DFT results

A neutral Al monovacancy (6-fold site) in La3NiAl5 (space group P31m, trigonal) (27-atom cell, chemical potentials of the pure elements) was studied in r²SCAN, where its ΔE_f equals 1.76 eV.
a (11-20)-oriented HfWSi2C4 surface (space group P3m1, trigonal) (film thickness 8.0 Å) was studied in PBEsol, where its CBM depth below vacuum equals 3.97 eV.
S-site Cl in Zn4SSe3 (space group P-43m, cubic) (sublattice concentration 1/4) was studied in r2SCAN+rVV10, where its ΔE_sub equals 1.80 eV.
Within PBEsol, Sr-site Ca in SrH2O2 (space group Pnma, orthorhombic) (sublattice concentration 1/8) is found to have a calculated maximum gap around the Fermi energy of 4.115 eV and a calculated HOMO-LUMO energy gap ΔE_HL of 4.115 eV.
Within r2SCAN+D3(BJ)-ATM+SOC, Mo-site Rh in Cr3Si-type Mo3Si (sublattice concentration 1/24) is found to have an average DOS within approximately ±0.4 eV of the Fermi level of 0.509 states/eV per atom.
Zn-site Ag in LiNbO3-type ZnGeO3 (space group R3c, rhombohedral) (sublattice concentration 1/14) was studied in LDA, where its total magnetic moment per cell equals 1 μB and its maximum spin magnetic moment on a single atom equals 0.396 μB.
NbNi3 (space group P6_3/mmc, hexagonal) was studied in SevenNet-l3i5 (machine-learned potential), where its C44 equals 38.40 GPa, its max. Γ phonon freq. (computed cell) equals 249.1 cm^-1, its Hill-averaged Poisson ratio equals 0.408, its polycrystalline P-wave velocity equals 5.351 km s⁻¹, its S-wave velocity of the polycrystalline material equals 2.113 km s⁻¹ and its elastic-constant Debye temperature T_D equals 308.3 K.
HgB2SnO6 (space group R-3, rhombohedral) was studied in RPA@r2SCAN, where its ΔH_f equals -1.97 eV/atom.